{"formula": "rhombohedral GaAl6P6As", "sg": "R3m", "xc": "revPBE0", "lowest optical phonon at the zone centre (negative if imaginary) [cm⁻¹]": 49.98}